DFT results

formula	symmetry	case	theory	result
niobium arsenide NbAs2	C2/m	substitutional W on the Nb site, substituted fraction x = 1/16	PET-OMat-S (machine-learned potential)	substitutional energy 1.16 eV
Ta-Nb-Mo compound Ta2NbMo5	I4/mmm	(100) facet, 9.0 Å thin film	DFT-PBEsol	work function φ 4.60 eV